First-principles data

r²SCAN predicts that YbNiAl in P-62m has an enthalpy of formation of -0.49 eV/atom.